Simulation summary

| crystal | space group | case | theory | remark | mean electron mass [electron masses] |
|---|---|---|---|---|---|
| CsVN2 | Fd-3m | - | DFT-LDA | - | 0.20 |
| CIn4Cl6O | R3m | 1 GPa | rVV10 | doubtful | 0.65 |
| TiSOCl6 | P-1 | - | rev-vdW-DF2 | - | 2.66 |
| Cd3SSe2 | P3m1 | - | r2SCAN meta-GGA | - | 0.11 |
| CdSc4Sb4Se | R3m | - | DFT (PBEsol) | - | 0.36 |
| Mg3ZnSTe3 | R3m | - | DFT (PBEsol) | - | 0.15 |
| C34H22S4 | C2/m | at 1.5 GPa | r2SCAN+D3(BJ) | doubtful | 1.59 |
| Mg3Cd4Se7 | R3m | in the Mg3Zn4Se7 lattice | DFT (PBEsol) | - | 0.13 |
| InAlBP3 | Imm2 | - | rSCAN | - | 0.37 |
| PbCdSe2 | P3m1 | - | HSE06 hybrid DFT | - | 0.25 |
| scheelite-type LuVO4 | - | - | r2SCAN meta-GGA | - | 2.25 |
| C2P2O6S2 | C2/c | 6 GPa | r2SCAN+D4+SOC | - | 1.14 |
| ZnAl2O4 spinel | Fd-3m | +1.5% shear strain between [001] and [110] | GLLB-SC | - | 0.40 |
| InGa5P6 | Pmm2 | shear strain of +2.25% between the [100] and [010] directions | DFT (PBEsol) | doubtful: the k-points may have missed a band edge, or a crossing of bands | 0.19 |
| cubic perovskite KMnCl3 | - | 2 GPa | HSE06 hybrid DFT | doubtful | 0.34 |
| Ag2BaNb2O7 | I4/mmm | - | TASK | - | 0.53 |